formula, case, functional, remark, result
a-InGaZnO (In:Ga:Zn = 4:1:1), "In atom (bonded to 6 O; 3.93 Å from the defect) at interstitial H (charge +1; as a hydroxyl; nearest metals Ga at 2.4 Å, In at 2.7 Å, In at 2.7 Å, Ga at 2.9 Å and Ga at 3.1 Å)", r²SCAN, "such values missed their lab check, which had only other elements; a learned potential made the glass; the sign means little, as η is near 1", indium-115 quadrupolar coupling C_Q 146 MHz; asymmetry parameter η of the electric field gradient tensor 0.93
a-InGaZnO (In:Ga:Zn = 2:1:3), "In atom (neighbours O at 1.99, 2.03, 2.10 and 2.13 Å; nearest metal Zn at 3.16 Å; 2.36 Å from the defect) at an O vacancy (charge +2; the missing O was bonded to 1 In, 1 Ga and 2 Zn; nearest metals Zn at 2.1 Å, Zn at 2.2 Å, In at 2.4 Å, Ga at 2.5 Å and In at 3.0 Å)", LAK on r2SCAN geometries, "such values missed their lab check, which had only other elements; a learned potential made the glass", indium-115 quadrupolar coupling C_Q -377 MHz; asymmetry parameter η of the electric field gradient tensor 0.57
a-InGaZnO (In:Ga:Zn = 2:2:1), "In atom (bonded to 6 O; 2.92 Å from the defect) at interstitial H (charge -1; as H on metal; nearest metals In at 1.8 Å, Ga at 2.7 Å, In at 2.9 Å, Ga at 3.3 Å and Ga at 3.7 Å)", HSE06 on r2SCAN geometries, "such values missed their lab check, which had only other elements; a learned potential made the glass; usually not the lowest form at this charge; includes a lasting rearrangement of the glass", indium-115 quadrupolar coupling C_Q -300 MHz
a-InGaZnO (In:Ga:Zn = 4:2:3), "In atom (bonded to 6 O at 2.08 to 2.46 Å), quenched sample no. 2, free of defects", r²SCAN, "such values missed their lab check, which had only other elements; a learned potential made the glass", indium-115 quadrupolar coupling C_Q -193 MHz; asymmetry parameter η of the electric field gradient tensor 0.86
amorphous In-Zn oxide (In:Zn = 1:5), "In atom (bonded to 5 O; 1.80 Å from the defect) at an O vacancy (charge +2; the missing O was bonded to 2 In and 2 Zn; nearest metals In at 1.8 Å, Zn at 2.2 Å, Zn at 2.5 Å, In at 2.9 Å and Zn at 3.2 Å)", LAK on r2SCAN geometries, "such values missed their lab check, which had only other elements; a learned potential made the glass", indium-115 quadrupolar coupling C_Q 209 MHz
a-InGaZnO (In:Ga:Zn = 3:1:2), "In atom (with a share of the trapped electrons; neighbours O at 2.09, 2.17, 2.31, 2.42 and 2.45 Å; nearest metal In at 3.03 Å; 1.65 Å from the defect) at an O vacancy (charge 0; the missing O was bonded to 2 In and 1 Ga; nearest metals In at 1.5 Å, In at 1.6 Å, Ga at 2.9 Å, Ga at 3.1 Å and In at 3.4 Å)", r²SCAN, "such values missed their lab check, which had only other elements; a learned potential made the glass; it may ionize in a larger cell; includes a lasting rearrangement of the glass; the sign means little, as η is near 1", indium-115 quadrupolar coupling C_Q -247 MHz; asymmetry parameter η of the electric field gradient tensor 0.79
low-density a-InGaZnO4 (ρ = 5.24 g/cm³), "In atom (bonded to 6 O at 2.12 to 2.36 Å), quenched sample no. 2, free of defects", r2SCAN with semicore states, "such values missed their lab check, which had only other elements; a learned potential made the glass", indium-115 quadrupolar coupling C_Q 129 MHz
amorphous In-Ga-Zn oxide (In:Ga:Zn = 3:1:1), "In atom (bonded to 5 O; 2.80 Å from the defect) at interstitial H (charge -1; as H on metal; nearest metals In at 2.0 Å, In at 2.0 Å, In at 2.8 Å, In at 2.9 Å and In at 3.0 Å)", r²SCAN, "such values missed their lab check, which had only other elements; a learned potential made the glass; usually not the lowest form at this charge; includes a lasting rearrangement of the glass", indium-115 quadrupolar coupling C_Q 236 MHz; asymmetry parameter η of the electric field gradient tensor 0.66
a-InGaZnO (In:Ga:Zn = 5:1:6), "In atom (bonded to 5 O at 2.05 to 2.28 Å), quenched sample no. 3, free of defects", HSE06 on r2SCAN geometries, "such values missed their lab check, which had only other elements; a learned potential made the glass", indium-115 quadrupolar coupling C_Q 135 MHz
a-InGaZnO (In:Ga:Zn = 1:1:2), "In atom (bonded to 5 O at 2.08 to 2.27 Å), quenched sample no. 3, free of defects", r²SCAN, "such values missed their lab check, which had only other elements; a learned potential made the glass", indium-115 quadrupolar coupling C_Q -105 MHz; asymmetry parameter η of the electric field gradient tensor 0.73
a-InGaO (In:Ga = 3:1), "In atom (bonded to 5 O; to 6 O without the defect; 2.62 Å from the defect) at an O vacancy (charge 0; the missing O was bonded to 2 In and 1 Ga; nearest metals Ga at 1.6 Å, In at 2.0 Å, In at 2.6 Å, In at 2.9 Å and In at 3.7 Å)", LAK on r2SCAN geometries, "such values missed their lab check, which had only other elements; a learned potential made the glass", indium-115 quadrupolar coupling C_Q 230 MHz
amorphous In-Ga-Zn oxide (In:Ga:Zn = 10:1:1), "In atom (bonded to 5 O at 1.99 to 2.26 Å), defect-free, quenched sample 4", r2SCAN with semicore states, "such values missed their lab check, which had only other elements; a learned potential made the glass", indium-115 quadrupolar coupling C_Q -272 MHz
amorphous In-Ga-Zn oxide (In:Ga:Zn = 2:1:1), "In atom (bonded to 5 O; to 6 O without the defect; 2.42 Å from the defect) at an O vacancy (charge +2; the missing O was bonded to 3 In and 1 Zn; nearest metals In at 2.2 Å, In at 2.2 Å, In at 2.4 Å, Zn at 2.9 Å and In at 3.6 Å)", r²SCAN, "such values missed their lab check, which had only other elements; a learned potential made the glass; includes a lasting rearrangement of the glass", indium-115 quadrupolar coupling C_Q 323 MHz; asymmetry parameter η of the electric field gradient tensor 0.49
In2O3 in the amorphous state, "In atom (neighbours O at 2.08, 2.09, 2.12, 2.20 and 2.46 Å; nearest metal In at 3.26 Å; 3.09 Å from the defect) at interstitial H (charge +1; as a hydroxyl; nearest metals In at 2.9 Å, In at 2.9 Å, In at 2.9 Å, In at 3.1 Å and In at 3.1 Å)", LAK on r2SCAN geometries, "such values missed their lab check, which had only other elements; a learned potential made the glass", indium-115 quadrupolar coupling C_Q 201 MHz; asymmetry parameter η of the electric field gradient tensor 0.25
a-InZnO (In:Zn = 2:1), "In atom (bonded to 5 O; 3.00 Å from the defect) at an O vacancy (charge 0; the missing O was bonded to 3 In and 1 Zn; nearest metals In at 1.7 Å, Zn at 1.8 Å, In at 2.2 Å, In at 3.0 Å and In at 3.3 Å)", HSE06 on r2SCAN geometries, "such values missed their lab check, which had only other elements; a learned potential made the glass; it may ionize in a larger cell", indium-115 quadrupolar coupling C_Q -355 MHz
a-InGaZnO (In:Ga:Zn = 5:1:3), "In atom (bonded to 5 O; 2.82 Å from the defect) at an O vacancy holding two H (charge +2; as one H on metal and a hydroxyl; the missing O was bonded to 3 In and 1 Ga; nearest metals Ga at 1.8 Å, In at 2.3 Å, In at 2.3 Å, In at 2.3 Å and In at 3.5 Å)", r²SCAN, "such values missed their lab check, which had only other elements; a learned potential made the glass", indium-115 quadrupolar coupling C_Q -256 MHz; asymmetry parameter η of the electric field gradient tensor 0.26